Computed values

Formula	Case	Functional	Interatomic distance d_H–Si from the defect H, averaged over 2 adjacent Si atoms [Å]
β-Si3N4	hydrogen interstitial, defect charge -1, Cs point symmetry	HSE06 at r²SCAN's lattice	1.593